Calculations on HfAgRbSe3 (space group P2_1/m, no. 11) with r2SCAN yield an electron-phonon coupling strength calculated with r2SCAN at a hole concentration of 0.1 per atom of 0.28, a logarithmic average phonon frequency ω_log at 0.1 holes per atom in r2SCAN of 9.9 meV, a superconducting critical temperature Tc at a hole doping of 0.1 per atom (anisotropic theory, r2SCAN) of 0.0 K and a superconducting Tc at 0.1 holes/atom (r2SCAN) of 0.0 K.
Calculations on Ag2HgGeSe4 (space group I-42m) with r2SCAN yield an electron-phonon coupling strength calculated with r2SCAN at a hole concentration of 0.1 per atom of 0.43, a logarithmic average phonon frequency ω_log at 0.1 holes per atom in r2SCAN of 5.8 meV, a superconducting critical temperature Tc at a hole doping of 0.1 per atom (anisotropic theory, r2SCAN) of 0.3 K and a superconducting Tc at 0.1 holes/atom (r2SCAN) of 0.3 K.
With r2SCAN, we obtain for chalcopyrite MgSiAs2 an electron-phonon coupling strength calculated with r2SCAN at a hole concentration of 0.1 per atom of 0.77, a logarithmic average phonon frequency ω_log at 0.1 holes per atom in r2SCAN of 11.1 meV, a superconducting critical temperature Tc at a hole doping of 0.1 per atom (anisotropic theory, r2SCAN) of 5.3 K and a superconducting Tc at 0.1 holes/atom (r2SCAN) of 4.8 K.
Calculations on Ag2CdSiSe4 (space group Pmn21) with r2SCAN yield an electron-phonon coupling strength calculated with r2SCAN at a hole concentration of 0.1 per atom of 0.62, a logarithmic average phonon frequency ω_log at 0.1 holes per atom in r2SCAN of 4.7 meV, a superconducting critical temperature Tc at a hole doping of 0.1 per atom (anisotropic theory, r2SCAN) of 1.2 K and a superconducting Tc at 0.1 holes/atom (r2SCAN) of 1.1 K.
With r2SCAN, we obtain for AgSCN (space group R3m, no. 160) an electron-phonon coupling strength calculated with r2SCAN at a hole concentration of 0.1 per atom of 0.33, a logarithmic average phonon frequency ω_log at 0.1 holes per atom in r2SCAN of 7.6 meV, a superconducting critical temperature Tc at a hole doping of 0.1 per atom (anisotropic theory, r2SCAN) of 0.1 K and a superconducting Tc at 0.1 holes/atom (r2SCAN) of 0.0 K.
With r2SCAN, we obtain for ZnCu2SiSe2S2 (space group C2, no. 5) an electron-phonon coupling strength calculated with r2SCAN at a hole concentration of 0.1 per atom of 0.26, a logarithmic average phonon frequency ω_log at 0.1 holes per atom in r2SCAN of 15.1 meV, a superconducting critical temperature Tc at a hole doping of 0.1 per atom (anisotropic theory, r2SCAN) of 0.0 K and a superconducting Tc at 0.1 holes/atom (r2SCAN) of 0.0 K.
Calculations on BeCu2SiTe4 (space group I-42m, no. 121) with r2SCAN yield an electron-phonon coupling strength calculated with r2SCAN at a hole concentration of 0.1 per atom of 0.24, a logarithmic average phonon frequency ω_log at 0.1 holes per atom in r2SCAN of 11.4 meV, a superconducting critical temperature Tc at a hole doping of 0.1 per atom (anisotropic theory, r2SCAN) of 0.0 K and a superconducting Tc at 0.1 holes/atom (r2SCAN) of 0.0 K.
With r2SCAN, we obtain for AlGaCu2Se4 (space group I-4, no. 82) an electron-phonon coupling strength calculated with r2SCAN at a hole concentration of 0.1 per atom of 0.23, a logarithmic average phonon frequency ω_log at 0.1 holes per atom in r2SCAN of 11.7 meV, a superconducting critical temperature Tc at a hole doping of 0.1 per atom (anisotropic theory, r2SCAN) of 0.0 K and a superconducting Tc at 0.1 holes/atom (r2SCAN) of 0.0 K.
With r2SCAN, we obtain for SiSe2 (space group P-3m1) an electron-phonon coupling strength calculated with r2SCAN at a hole concentration of 0.1 per atom of 0.71, a logarithmic average phonon frequency ω_log at 0.1 holes per atom in r2SCAN of 14.5 meV, a superconducting critical temperature Tc at a hole doping of 0.1 per atom (anisotropic theory, r2SCAN) of 5.7 K and a superconducting Tc at 0.1 holes/atom (r2SCAN) of 5.2 K.
With r2SCAN, we obtain for In2CuPS2 (space group I-4m2, no. 119) an electron-phonon coupling strength calculated with r2SCAN at a hole concentration of 0.1 per atom of 0.16, a logarithmic average phonon frequency ω_log at 0.1 holes per atom in r2SCAN of 11.7 meV, a superconducting critical temperature Tc at a hole doping of 0.1 per atom (anisotropic theory, r2SCAN) of 0.0 K and a superconducting Tc at 0.1 holes/atom (r2SCAN) of 0.0 K.
Calculations on Ag2GeSeS2 (space group Cmc2_1, no. 36) with r2SCAN yield an electron-phonon coupling strength calculated with r2SCAN at a hole concentration of 0.1 per atom of 0.62, a logarithmic average phonon frequency ω_log at 0.1 holes per atom in r2SCAN of 5.4 meV, a superconducting critical temperature Tc at a hole doping of 0.1 per atom (anisotropic theory, r2SCAN) of 1.4 K and a superconducting Tc at 0.1 holes/atom (r2SCAN) of 1.3 K.
With r2SCAN, we obtain for Sn2ZnCdSb4 (space group I-4, no. 82) an electron-phonon coupling strength calculated with r2SCAN at a hole concentration of 0.1 per atom of 0.33, a logarithmic average phonon frequency ω_log at 0.1 holes per atom in r2SCAN of 8.4 meV, a superconducting critical temperature Tc at a hole doping of 0.1 per atom (anisotropic theory, r2SCAN) of 0.0 K and a superconducting Tc at 0.1 holes/atom (r2SCAN) of 0.0 K.
Calculations on Hg2CdTe3 (space group Cc) with r2SCAN yield an electron-phonon coupling strength calculated with r2SCAN at a hole concentration of 0.1 per atom of 0.24, a logarithmic average phonon frequency ω_log at 0.1 holes per atom in r2SCAN of 4.9 meV, a superconducting critical temperature Tc at a hole doping of 0.1 per atom (anisotropic theory, r2SCAN) of 0.0 K and a superconducting Tc at 0.1 holes/atom (r2SCAN) of 0.0 K.
With r2SCAN, we obtain for AlZnSbTe (space group R3m, no. 160) an electron-phonon coupling strength calculated with r2SCAN at a hole concentration of 0.1 per atom of 0.38, a logarithmic average phonon frequency ω_log at 0.1 holes per atom in r2SCAN of 12.9 meV, a superconducting critical temperature Tc at a hole doping of 0.1 per atom (anisotropic theory, r2SCAN) of 0.4 K and a superconducting Tc at 0.1 holes/atom (r2SCAN) of 0.3 K.